Computed values

compound, space group, system, functional, remark, result
Ge2Si3, Cm, at 1 GPa, HSE06 hybrid DFT, -, theoretical bandgap 1.11 eV
InSc3O6, Pm, -, DFT (PBE), -, enthalpy of formation -2.91 eV per atom
GeSi3O8, Cmmm, -, PBE+D3, -, theoretical lowest direct band-gap energy E_dir 3.941 eV
PdNi, P-6m2, "(10-10)-plane biaxial strain: +1.5%, cell clamped out of plane", DFT (PBE), -, net magnetization 0.57 Bohr magnetons per atom
Na2H2OSe, Pm, 4 GPa, PBE+D3(BJ), -, hole effective mass mh* harmonically averaged over directions 0.789 m₀
Mg4ZrGeO8, C2/m, -, SevenNet-l3i5 (machine-learned potential), -, G_Hill 64.08 GPa; isotropic Young's modulus in the Voigt–Reuss–Hill (VRH) scheme 165.7 GPa; Poisson's ratio from the Hill-averaged bulk and shear moduli 0.293; longitudinal acoustic velocity (polycrystalline average) 7.385 km s⁻¹; aggregate shear-wave velocity VS 3.999 km s⁻¹; Debye temperature ΘD from the average sound velocity 588.3 K
B2PN, -, "two-dimensional structure, biaxial strain ε∥ = +1.5%", r2SCAN meta-GGA, -, lowest zone-centre optic mode frequency (negative when imaginary) 137.6 1/cm
SnSi4C5, I-4, -, GFN1-xTB (tight binding), doubtful, me* 0.44 m₀